Computed values

amorphous ternary oxide containing indium and zinc in a mole ratio of 5 to 1, 11 non-hydroxyl O atoms (those within 4 Å of the defect) at interstitial H (charge +1; as a hydroxyl; nearest metals Zn at 2.4 Å, In at 2.7 Å, In at 2.8 Å, In at 3.0 Å and In at 3.5 Å) by r2SCAN meta-GGA (remark: not checked against measurements; a learned potential made the glass; without the cell's charged background, about 0.2 eV higher per unit of positive charge) -> mean initial-state ΔE_B(O 1s) relative to the same atoms with no defect 0.00 eV
amorphous In-Ga-Zn oxide (In:Ga:Zn = 3:1:1), 18 O atoms (those within 4 Å of the defect) at an O vacancy holding two H (charge 0; as two H on metals; the missing O was bonded to 2 In and 1 Ga; nearest metals In at 1.8 Å, Ga at 2.0 Å, In at 2.9 Å, Zn at 3.1 Å and In at 3.3 Å) by r2SCAN meta-GGA (remark: not checked against measurements; a learned potential made the glass; includes a lasting rearrangement of the glass) -> mean initial-state ΔE_B(O 1s) relative to the same atoms with no defect 0.07 eV
amorphous ternary oxide containing indium and gallium in a mole ratio of 1 to 1, 12 non-hydroxyl O atoms (those within 4 Å of the defect) at interstitial H (charge -1; as a hydroxyl; nearest metals Ga at 2.4 Å, In at 2.7 Å, In at 2.8 Å, Ga at 3.0 Å and Ga at 3.1 Å) by r2SCAN meta-GGA (remark: not checked against measurements; a learned potential made the glass; it may ionize in a larger cell; metals trap two of the electrons, and in HSE06 such forms are almost never as stable as charge +1; without the cell's charged background, about 0.2 eV higher per unit of positive charge) -> mean initial-state ΔE_B(O 1s) relative to the same atoms with no defect 0.07 eV
amorphous In-Ga-Zn-O (In:Ga:Zn = 3:2:1), 10 non-hydroxyl O atoms (those within 4 Å of the defect) at interstitial H (charge -1; as a hydroxyl; nearest metals Ga at 2.3 Å, In at 2.5 Å, Ga at 2.5 Å, In at 2.6 Å and In at 2.9 Å) by r2SCAN meta-GGA (remark: not checked against measurements; a learned potential made the glass; metals trap two of the electrons, and in HSE06 such forms are almost never as stable as charge +1; includes a lasting rearrangement of the glass; without the cell's charged background, about 0.2 eV higher per unit of positive charge) -> mean initial-state ΔE_B(O 1s) relative to the same atoms with no defect -0.21 eV
amorphous In-Ga-Zn-O (In:Ga:Zn = 2:3:1), 12 O atoms (those within 4 Å of the defect) at an O vacancy holding one H (charge +1; as H on metal; the missing O was bonded to 2 In and 2 Ga; nearest metals Ga at 1.9 Å, Ga at 2.2 Å, In at 2.4 Å, In at 2.4 Å and Zn at 3.5 Å) by r2SCAN meta-GGA (remark: not checked against measurements; a learned potential made the glass; without the cell's charged background, about 0.2 eV higher per unit of positive charge) -> mean initial-state ΔE_B(O 1s) relative to the same atoms with no defect 0.22 eV
amorphous Ga-Zn oxide (Ga:Zn = 1:2), 15 O atoms (those within 4 Å of the defect) at an O vacancy holding two H (charge 0; as two H on metals; the missing O was bonded to 1 Ga and 3 Zn; nearest metals Ga at 1.7 Å, Zn at 2.2 Å, Zn at 2.4 Å, Zn at 2.5 Å and Zn at 3.3 Å) by r2SCAN meta-GGA (remark: not checked against measurements; a learned potential made the glass; includes a lasting rearrangement of the glass) -> mean initial-state ΔE_B(O 1s) relative to the same atoms with no defect 0.13 eV
amorphous ternary oxide containing gallium and zinc in a mole ratio of 1 to 1, 17 O atoms (those within 4 Å of the defect) at an O vacancy holding two H (charge 0; as two H on metals; the missing O was bonded to 2 Ga and 1 Zn; nearest metals Ga at 1.8 Å, Ga at 1.9 Å, Zn at 2.4 Å, Zn at 2.6 Å and Ga at 3.4 Å) by r2SCAN meta-GGA (remark: not checked against measurements; a learned potential made the glass; includes a lasting rearrangement of the glass) -> mean initial-state ΔE_B(O 1s) relative to the same atoms with no defect 0.02 eV
amorphous In-Ga-Zn-O (In:Ga:Zn = 4:2:3), 12 O atoms (those within 4 Å of the defect) at an O vacancy (charge +2; the missing O was bonded to 2 In, 1 Ga and 1 Zn; nearest metals In at 2.1 Å, Zn at 2.3 Å, Ga at 2.5 Å, In at 2.7 Å and In at 3.4 Å) by r2SCAN meta-GGA (remark: not checked against measurements; a learned potential made the glass; without the cell's charged background, about 0.2 eV higher per unit of positive charge) -> mean initial-state ΔE_B(O 1s) relative to the same atoms with no defect 0.21 eV
amorphous Ga-Zn oxide (Ga:Zn = 5:1), 102 O atoms, defect-free, quenched sample 7 by r2SCAN meta-GGA (remark: not checked against measurements; a learned potential made the glass) -> average initial-state chemical shift in O 1s binding energy for the 39 atoms coordinated to 2 Ga and 1 Zn, with respect to the mean over all oxygen atoms -0.11 eV, mean initial-state ΔE_B(O 1s) for the 51 sites with O–Ga coordination number 3 (zero at the mean of all O sites) 0.10 eV, average initial-state chemical shift in O 1s binding energy for the 7 atoms coordinated to 3 Ga and 1 Zn, with respect to the mean over all oxygen atoms 0.12 eV
amorphous ternary oxide containing indium and gallium in a mole ratio of 1 to 2, 17 O atoms (those within 4 Å of the defect) at an O vacancy holding two H (charge 0; as two H on metals; the missing O was bonded to 1 In and 2 Ga; nearest metals Ga at 2.0 Å, Ga at 2.2 Å, In at 2.3 Å, Ga at 2.8 Å and Ga at 3.5 Å) by r2SCAN meta-GGA (remark: not checked against measurements; a learned potential made the glass) -> mean initial-state ΔE_B(O 1s) relative to the same atoms with no defect 0.00 eV
amorphous In-Ga-Zn-O (In:Ga:Zn = 1:4:1), 11 O atoms (those within 4 Å of the defect) at an O vacancy (charge +2; the missing O was bonded to 2 In and 1 Ga; nearest metals In at 2.3 Å, Ga at 2.7 Å, In at 2.8 Å, Ga at 3.1 Å and Ga at 3.3 Å) by r2SCAN meta-GGA (remark: not checked against measurements; a learned potential made the glass; without the cell's charged background, about 0.2 eV higher per unit of positive charge) -> mean initial-state ΔE_B(O 1s) relative to the same atoms with no defect 0.03 eV
amorphous ternary oxide containing indium and gallium in a mole ratio of 1 to 5, 31 non-hydroxyl O atoms (those within 4 Å of the defect) at an O vacancy with two H 4.2 and 7.2 Å away (charge +2; as one H on metal and a hydroxyl; the missing O was bonded to 3 Ga; the metals nearest to the vacant site are Ga at 1.9 Å, Ga at 2.2 Å, Ga at 2.3 Å, Ga at 3.0 Å and Ga at 3.0 Å) by r2SCAN meta-GGA (remark: not checked against measurements; a learned potential made the glass; without the cell's charged background, about 0.2 eV higher per unit of positive charge) -> mean initial-state ΔE_B(O 1s) relative to the same atoms with no defect 0.06 eV
amorphous In-Ga oxide (In:Ga = 2:1), 18 O atoms (those within 4 Å of the defect) at an O vacancy holding two H (charge 0; as two H on metals; the missing O was bonded to 2 In and 1 Ga; nearest metals Ga at 1.9 Å, In at 2.0 Å, In at 2.1 Å, In at 3.4 Å and In at 3.8 Å) by r2SCAN meta-GGA (remark: not checked against measurements; a learned potential made the glass; the structure isn't a minimum in HSE06; includes a lasting rearrangement of the glass) -> mean initial-state ΔE_B(O 1s) relative to the same atoms with no defect -0.11 eV
amorphous In-Ga-Zn oxide (In:Ga:Zn = 2:1:3), 17 non-hydroxyl O atoms (those within 4 Å of the defect) at an O vacancy holding two H (charge +2; as one H on metal and a hydroxyl; the missing O was bonded to 2 In and 2 Zn; nearest metals In at 2.1 Å, In at 2.2 Å, Zn at 2.6 Å, Zn at 3.1 Å and Zn at 3.2 Å) by r2SCAN meta-GGA (remark: not checked against measurements; a learned potential made the glass; without the cell's charged background, about 0.2 eV higher per unit of positive charge) -> mean initial-state ΔE_B(O 1s) relative to the same atoms with no defect 0.21 eV
amorphous In-Ga-Zn-O (In:Ga:Zn = 5:1:6), 20 O atoms (those within 4 Å of the defect) at an O vacancy holding two H (charge 0; as two H on metals; the missing O was bonded to 4 Zn; nearest metals Zn at 1.9 Å, Zn at 1.9 Å, Zn at 1.9 Å, Zn at 2.2 Å and Ga at 3.5 Å) by r2SCAN meta-GGA (remark: not checked against measurements; a learned potential made the glass) -> mean initial-state ΔE_B(O 1s) relative to the same atoms with no defect -0.10 eV
amorphous In-Ga-Zn oxide (In:Ga:Zn = 4:1:1), 12 O atoms (those within 4 Å of the defect) at interstitial H (charge -1; as H on metal; nearest metals Zn at 1.6 Å, In at 1.9 Å, Ga at 2.8 Å, In at 2.9 Å and Ga at 3.0 Å) by r2SCAN meta-GGA (remark: not checked against measurements; a learned potential made the glass; usually not the lowest form at this charge; includes a lasting rearrangement of the glass; without the cell's charged background, about 0.2 eV higher per unit of positive charge) -> mean initial-state ΔE_B(O 1s) relative to the same atoms with no defect -0.04 eV
amorphous In-Ga-Zn-O (In:Ga:Zn = 1:3:2), 13 O atoms (those within 4 Å of the defect) at an O vacancy (charge +2; the missing O was bonded to 1 In, 2 Ga and 1 Zn; nearest metals In at 2.1 Å, Zn at 2.3 Å, Ga at 2.4 Å, Ga at 2.4 Å and In at 2.8 Å) by r2SCAN meta-GGA (remark: not checked against measurements; a learned potential made the glass; without the cell's charged background, about 0.2 eV higher per unit of positive charge) -> mean initial-state ΔE_B(O 1s) relative to the same atoms with no defect 0.31 eV
amorphous In-Ga-Zn oxide (In:Ga:Zn = 1:3:6), 14 O atoms (those within 4 Å of the defect) at an O vacancy holding one H (charge +1; as H on metal; the missing O was bonded to 1 In, 1 Ga and 2 Zn; nearest metals Zn at 1.9 Å, Zn at 2.0 Å, Ga at 2.4 Å, In at 2.4 Å and Zn at 2.9 Å) by r2SCAN meta-GGA (remark: not checked against measurements; a learned potential made the glass; without the cell's charged background, about 0.2 eV higher per unit of positive charge) -> mean initial-state ΔE_B(O 1s) relative to the same atoms with no defect 0.19 eV
amorphous InGaZnO₄ quenched at 3 K/ps, 13 O atoms (those within 4 Å of the defect) at an O vacancy (charge +2; the missing O was bonded to 3 Ga; nearest metals Ga at 1.6 Å, Ga at 2.1 Å, Ga at 2.7 Å, Ga at 2.7 Å and In at 3.2 Å) by r2SCAN meta-GGA (remark: not checked against measurements; a learned potential made the glass; includes a lasting rearrangement of the glass; without the cell's charged background, about 0.2 eV higher per unit of positive charge) -> mean initial-state ΔE_B(O 1s) relative to the same atoms with no defect -0.02 eV
amorphous In-Ga-Zn-O (In:Ga:Zn = 1:2:1), 13 non-hydroxyl O atoms (those within 4 Å of the defect) at interstitial H (charge -1; as a hydroxyl; nearest metals Ga at 2.2 Å, Zn at 2.4 Å, Zn at 2.5 Å, Ga at 2.5 Å and Zn at 2.6 Å) by r2SCAN meta-GGA (remark: not checked against measurements; a learned potential made the glass; metals trap two of the electrons, and in HSE06 such forms are almost never as stable as charge +1; includes a lasting rearrangement of the glass; without the cell's charged background, about 0.2 eV higher per unit of positive charge) -> mean initial-state ΔE_B(O 1s) relative to the same atoms with no defect -0.06 eV
amorphous ternary oxide containing indium and zinc in a mole ratio of 1 to 3, 16 O atoms (those within 4 Å of the defect) at an O vacancy holding one H (charge -1; as H on metal; the missing O was bonded to 1 In and 3 Zn; nearest metals Zn at 1.3 Å, In at 2.0 Å, Zn at 2.1 Å, Zn at 2.3 Å and Zn at 3.1 Å) by r2SCAN meta-GGA (remark: not checked against measurements; a learned potential made the glass; it may ionize in a larger cell; metals trap two of the electrons, and in HSE06 such forms are almost never as stable as charge +1; without the cell's charged background, about 0.2 eV higher per unit of positive charge) -> mean initial-state ΔE_B(O 1s) relative to the same atoms with no defect -0.05 eV